DFT results

With r2SCAN meta-GGA, we obtain for Ag$_{8}$SF$_{6}$ (R$\bar{3}$, rhombohedral) (biaxial ε$_{∥}$ = +1.5%, (10$\bar{1}$0) plane) a lowest optical phonon frequency at Γ (imaginary shown as negative) of 26.45 1/cm.